DFT results

HSE06 gives the N–H complex (N(P)–H(i)) in zinc-blende InP (ground-state structure at each charge state q) (remark: a charge isn't stable at this strain) a CTL (+1/0) referenced to the valence band edge, cell volume changed hydrostatically by +1.5% of 1.308 eV and a (+1/0) transition level above the valence band maximum under +2% biaxial (001) in-plane strain, for the lowest-energy orientation of 1.185 eV.
HSE06 gives Zn on Si's site in α-quartz SiO2 in P3221 (in its lowest form at each charge) (remark: the supercell may bias an open shell's anisotropy; depends on the cell's size; it may have changed its form; not checked against measurements) a CTL (0/-1) referenced to the valence band edge, cell volume changed hydrostatically by +1.5% of 2.427 eV.
HSE06 predicts that Sn substituting for Ti (Sn(Ti)) in anatase (TiO2) (ground-state structure at each charge state q) (remark: an unsure charge correction; the supercell may bias an open shell's anisotropy; not checked against measurements) has a CTL (+1/0) referenced to the valence band edge, cell volume changed hydrostatically by +1.5% of 0.624 eV, a defect level E(+1/0) − Ev, (001) biaxial strain of +2% of 0.657 eV and a (+1/0) charge transition level above the VBM at +1% strain under uniaxial stress along [100], most favorable defect orientation of 0.645 eV.
HSE06 predicts that O at a substitutional site (O(Si)) in diamond cubic Si in Fd-3m, no. 227 (ground-state structure at each charge state q) has a CTL (+1/0) referenced to the valence band edge, cell volume changed hydrostatically by +1.5% of 0.131 eV and a (+1/0) charge transition level above the VBM at +1% strain under uniaxial stress along [110], most favorable defect orientation of 0.015 eV.
HSE06 gives Ta on Si's site in zinc-blende SiGe in F-43m (an ordered alloy, in its lowest form at each charge) (remark: a charge isn't stable at this strain; not checked against measurements) a CTL (+1/0) referenced to the valence band edge, cell volume changed hydrostatically by +1.5% of -0.017 eV and a (+1/0) transition level above the valence band maximum under +2% biaxial (001) in-plane strain, for the lowest-energy orientation of -0.226 eV.
HSE06 gives an Au interstitial (Au(i)) in wurtzite GaN (ground-state structure at each charge state q) (remark: a charge isn't stable at this strain; not checked against measurements) a CTL (+1/0) referenced to the valence band edge, cell volume changed hydrostatically by +1.5% of 3.159 eV and a defect level E(+1/0) − Ev, (001) biaxial strain of -2% of 3.466 eV.
HSE06 predicts that the N–N complex (N(O)–N(O)) in InGaZnO4 in P2/m, no. 10 (ordered cations, ground-state configuration in each charge state) (remark: the spin is unsure; the supercell may bias an open shell's anisotropy; its two charges lie on unlike sites or axes; a charge isn't stable at this strain; not checked against measurements) has a CTL (+2/+1) referenced to the valence band edge, cell volume changed hydrostatically by +1.5% of 2.208 eV and a defect level E(+2/+1) − Ev, (001) biaxial strain of +2% of 2.280 eV.